- amorphous SiO₂ with a surface OH density of 4.1 nm⁻², band of the antisymmetric Hf-Cl stretch of Cl bonded to Hf (one mode per cell) at the reacting site before the step O-H* + O-HfCl3* → (O)2HfCl2* + HCl (earlier: HfCl4 binds at O-H and loses Cl as HCl), lateral cell size 1.5 nm²: r2SCAN+rVV10 (remark: one small patch, and a learned potential made the glass; less sure, as it couples to atoms that were held) weight of the assigned motion in the band 80 %
- OH-terminated α-Al₂O₃(0001) with 15.3 bridging OH nm⁻², band of the rock of CH3 bonded to Si (mixed with the antisymmetric Si-C stretch of CH3 bonded to Si; the lower in wavenumber of 2 such; one mode per cell) at the reacting site after the step O-H* + SiMe2(NMe2)2 → O-SiMe2(NMe2)* + HNMe2, lateral cell size 1.4 nm²: r2SCAN+rVV10 (remark: the product may have lower forms) weight of the assigned motion in the band 43 %
- OH/H-terminated Ge(100)-(2×1) (one of each per dimer, all OH on the same side of the dimer row), band of the skeletal bend at Hf bonded to three N and O (mixed with the torsion of CH3 bonded to N; skeletal bend at N bonded to two C and Hf; one mode per cell) at the reacting site after the step O-H* + Hf(NMe2)4 → O-Hf(NMe2)3* + HNMe2, lateral cell size 1.3 nm²: r2SCAN+rVV10 (remark: the product may have lower forms) weight of the assigned motion in the band 21 %
- hydroxylated (-111) face of monoclinic-phase HfO₂ with singly coordinated OH at 2.3 nm⁻² and bridging OH at 2.3 nm⁻², band of the skeletal bend at Hf bonded to F and six O (mixed with the Hf-O stretch of OH bonded to two Hf; skeletal bend at OH bonded to two Hf; the 4th highest in wavenumber of 4 such; one mode per cell) at the reacting site after the step O-H* + WF6 → O-WF5* + HF, lateral cell size 1.3 nm²: r2SCAN+rVV10 (remark: the product may have lower forms; less sure, as it couples to atoms that were held) weight of the assigned motion in the band 31 %
- Si(100)-(2×1) with the dangling bond of each dimer atom saturated by H, band of the bend of SiH bonded to three Si (mixed with the symmetric Si-C stretch of CH3 bonded to Si; 3 modes per cell) at the reacting site after the step Si-H* + SiMe3Cl → Si-SiMe3* + HCl, lateral cell size 1.2 nm²: r2SCAN+rVV10 (remark: the product may have lower forms) weight of the assigned motion in the band 67 %
- NH₂/NH-terminated β-Si₃N₄(0001) (6.0 NH₂ nm⁻², 6.0 NH nm⁻²), band of the rock of CH3 bonded to N (mixed with the antisymmetric deformation of CH3 bonded to N; the highest in wavenumber of 4 such; one mode per cell) at the reacting site after the step N-H* + SiMe3(NMe2) → N-SiMe2(NMe2)* + CH4, lateral cell size 1.5 nm²: r2SCAN+rVV10 (remark: the product may have lower forms) weight of the assigned motion in the band 59 %
- AlN(10-10) surface with each top-layer Al capped by one NH₂ and each top-layer N by one H, band of the wag of NH2 bonded to Al and Hf (mixed with the twist of NH2 bonded to Al and Hf; 2 modes per cell) at the reacting site after the step N-H* + Hf(NEtMe)4 → N-Hf(NEtMe)3* + HNEtMe, lateral cell size 0.9 nm²: r2SCAN+rVV10 (remark: noisy force constants; the product may have lower forms) weight of the assigned motion in the band 43 %